the reaction CHOH* → COH* + H* on Si-terminated C54-TiSi2(111) / optB88-vdW//rev-vdW-DF2 (remark: not checked against measurements) / reaction energy (each species adsorbed separately): 0.17 eV
loss of one H atom from adsorbed CH3CHCH2 to the surface, forming CH2CHCH2* and H*, on Si-terminated CoSi2(111) / RPBE//rev-vdW-DF2 (remark: not checked against measurements) / reaction energy (each species adsorbed separately): -0.01 eV
dissociation of adsorbed CH2C(CH2)NH2 into adsorbed CH2C(CH)NH2 and H on Mo/N-terminated β-Mo2N(001) / r²SCAN+rVV10//rev-vdW-DF2 (remark: not checked against measurements; the program warned about an electronic state) / reaction energy (each species adsorbed separately): -0.20 eV
SiClF3(ads) → SiClF2(ads) + F(ads) on Si-terminated tetragonal WSi2(112) / rev-vdW-DF2 (remark: not checked against measurements) / reaction energy (each species adsorbed separately): -1.11 eV
amorphous MoO3 with 4.1 OH per nm² (a model of molybdenum's native oxide), reaction MoCl5 → MoCl4* + Cl* at a full inhibitor layer of butanethiol (bound by BuSH + OH* → C4H9S* + H2O; 4.1 per nm²), 1.46 nm² cell / optB88-vdW//r²SCAN+rVV10 (remark: not checked against measurements; a product has no bond to the surface, and might desorb; a surface atom is drawn up, over an unknown barrier; includes a rearrangement of the surface; may be too low, as electrons probably enter the slab's coarsely sampled conduction band; one patch of a glass that a learned potential made; other bonds change too) / reaction energy (from the separated reactants to the adsorbed products): -0.88 eV
bare α-Al2O3(0001), etch step *OH + *OH → *O + H2O(g) (H2O forming from OH and a neighbouring OH; once the site has reacted with 2 HCl), 1.37 nm² cell / rev-vdW-DF2//r²SCAN+rVV10 (remark: not checked against measurements; other bonds change too; the initial surface may have a lower form) / reaction energy (to the separated products, at the best site found): 2.44 eV
the reaction Mo(OH)Cl4* + H* → MoCl4* + H2O* on Si-terminated tetragonal MoSi2(112) / RPBE//rev-vdW-DF2 (remark: this method puts whole depositions too far uphill) / reaction energy (each species adsorbed separately): 0.97 eV
bare (111) face of copper, reaction C2H3O2* + NH3 → AcOH + NH2* at a full inhibitor layer of acetic acid (bound by AcOH → C2H3O2* + ½ H2; 6.7 per nm²), lateral cell area: 1.48 nm² / rev-vdW-DF2//r²SCAN+rVV10 (remark: r2SCAN+rVV10 missed its lab check on layers' densities and losses) / reaction energy (from the separated reactants to the separated products, with the surface annealed): 0.56 eV
surface reaction Si2H6_ads → SiH3SiH2_ads + H_ads on Ru(0001) with 11.8 × 10¹⁴ cm⁻² of preadsorbed Si, simulation cell of 1.02 nm² in the surface plane / rev-vdW-DF2 (remark: not checked against measurements; the surface itself rearranges; the layer rearranges into a lower form than its reference; the layer has a lower arrangement that the search missed) / reaction energy (each species adsorbed separately): -1.55 eV
reaction Al(N(CH3)2)(EtCp)* → Al(N(CH3)2)* + (EtCp)* on Al/Ir-terminated IrAl(110) / optB88-vdW//rev-vdW-DF2 (remark: this method puts whole depositions too far uphill) / reaction energy (each species adsorbed separately): -0.14 eV
AlH(CH3)2* → AlH(CH3)* + CH3* on Al-terminated γ-TiAl(110) / optB88-vdW//rev-vdW-DF2 (remark: this method puts whole depositions too far uphill) / reaction energy (each species adsorbed separately): 0.01 eV
Al(CH3)3_ads + MoO2Br2_ads → Al(CH3)3Br_ads + MoO2Br_ads over Mo(110) / RPBE//rev-vdW-DF2 (remark: this method puts whole depositions too far uphill; an adsorbate has partly split; a pose with a barely broken bond is lower) / reaction energy (each species adsorbed separately): 0.44 eV